Simulation summary

Formula, Symmetry, Functional, Valence-band hole effective mass within the ab plane [mₑ], Hole effective mass along c [mₑ]
Pu2SeF4, R-3m, r2SCAN, 1.5, 16